Calculated properties

ωB97M-V without VV10//ωB97X-D3(BJ) run on gaseous Zr(OH)4, name: tetrahydroxozirconium (remark: not checked against measurements) finished: mean static electronic polarizability = 8.40 Å³
ωB97M-V without VV10//ωB97X-D3(BJ) run on gaseous ZrF4(PH3), name: tetrafluoro(phosphine)zirconium (remark: not checked against measurements) finished: mean static electronic polarizability = 9.52 Å³
ωB97M-V without VV10//ωB97X-D3(BJ) run on gaseous InCl(OtBu), name: (tert-butoxo)chloroindium (remark: not checked against measurements) finished: mean static electronic polarizability = 17.1 Å³
ωB97M-V without VV10//ωB97X-D3(BJ) run on gaseous Al(NH2)3, name: triamidoaluminium (remark: not checked against measurements) finished: mean static electronic polarizability = 7.77 Å³
ωB97M-V without VV10//ωB97X-D3(BJ) run on gaseous SnMe3(dmp), name: (3-dimethylaminopropyl)trimethyltin (remark: not checked against measurements) finished: mean static electronic polarizability = 22.2 Å³
ωB97M-V without VV10//ωB97X-D3(BJ) run on gaseous BCl3(SMe2), name: trichloro(dimethyl sulfide)boron (remark: not checked against measurements) finished: mean static electronic polarizability = 15.4 Å³
ωB97M-V without VV10//ωB97X-D3(BJ) run on gaseous InF3(OMe2), name: (dimethyl ether)trifluoroindium (remark: not checked against measurements) finished: mean static electronic polarizability = 9.15 Å³
ωB97M-V without VV10//ωB97X-D3(BJ) run on gaseous Hf(CF3)(OMe)3, name: trimethoxo(trifluoromethyl)hafnium (remark: not checked against measurements) finished: mean static electronic polarizability = 16.2 Å³